Computed values

[HSE06 on r2SCAN geometries] amorphous InZnO_x (In/Zn = 1/2), H atom (of a hydroxyl; nearest O at 1.028 and 1.52 Å; its O has Zn at 1.95 Å (which has 4 O), Zn at 1.97 Å (4 O), Zn at 2.03 Å (4 O)) at interstitial H (charge +1; as a hydroxyl; nearest metals Zn at 2.3 Å, Zn at 2.4 Å, Zn at 2.6 Å, Zn at 2.6 Å and Zn at 2.6 Å) (remark: such values missed their lab check, which had only other elements; a learned potential made the glass): NQCC C_Q for ²H = 0.135 MHz, quadrupolar asymmetry = 0.07
[r²SCAN] amorphous oxide with a metal composition of In:Ga:Zn = 2:1:3, H atom (neighbours Zn at 1.64 Å (which has 3 O), Zn at 1.68 Å (3 O); nearest O at 2.86 and 2.89 Å) at an O vacancy holding two H (charge 0; as two H on metals; the missing O was bonded to 1 Ga and 3 Zn; nearest metals Zn at 1.9 Å, Zn at 2.0 Å, Zn at 2.5 Å, Ga at 3.2 Å and Zn at 3.3 Å) (remark: such values missed their lab check, which had only other elements; a learned potential made the glass): NQCC C_Q for ²H = 0.055 MHz, quadrupolar asymmetry = 0.72
[r²SCAN] amorphous GaZnO_x (Ga/Zn = 1/2), H atom (of a hydroxyl; nearest O at 1.005 and 1.72 Å; its O has Ga at 1.94 Å (which has 4 O), Zn at 2.04 Å (4 O), Zn at 2.18 Å (2 O)) at interstitial H (charge -1; as a hydroxyl; nearest metals Ga at 2.5 Å, Zn at 2.6 Å, Zn at 2.7 Å, Zn at 2.8 Å and Ga at 2.8 Å) (remark: such values missed their lab check, which had only other elements; a learned potential made the glass; metals trap two of the electrons, and in HSE06 such forms are almost never as stable as charge +1): NQCC C_Q for ²H = 0.185 MHz, quadrupolar asymmetry = 0.04
[LAK on r2SCAN geometries] amorphous oxide with a metal composition of In:Ga:Zn = 10:1:1, H atom (neighbours In at 1.87 Å (which has 4 O), In at 2.00 Å (4 O); nearest O at 2.88 and 2.88 Å) at an O vacancy holding one H (charge +1; as H on metal; the missing O was bonded to 3 In and 1 Zn; nearest metals In at 2.2 Å, In at 2.3 Å, Zn at 2.7 Å, In at 2.7 Å and Zn at 3.6 Å) (remark: such values missed their lab check, which had only other elements; a learned potential made the glass): NQCC C_Q for ²H = 0.060 MHz, quadrupolar asymmetry = 0.16